First-principles data

| crystal | symmetry | functional | remark | energy of mixing from Bi4AsTe4Br and Bi4AsSe4Br in the C2/m structure [meV/atom] |
|---|---|---|---|---|
| Bi4AsTe3SeBr | Cm | LDA | doubtful: it includes the strain energy of another functional's geometry | 6.843 |
| Bi4AsTe2Se2Br | Cm | HSE06 | doubtful: it includes the strain energy of another functional's geometry | -5.562 |